Calculated properties

| Crystal | Case | Theory | Length of the shortest adsorbate-to-surface Hf-Co bond [Å] |
|---|---|---|---|
| HfI4 on unpassivated, bare Co(0001) | associative (non-dissociative) adsorption at 1.19 nm⁻² | rev-vdW-DF2 | 2.28 |